Simulation summary

Formula; Symmetry; Theory; Mean electron effective mass [electron masses]
rhombohedral tin zinc hafnium oxide SnZnHf2O6; #146; rev-vdW-DF2; 1.27